r²SCAN+rVV10 run on Ag2VI3O11 in Pbca finished: cohesive energy = 3.56 eV per atom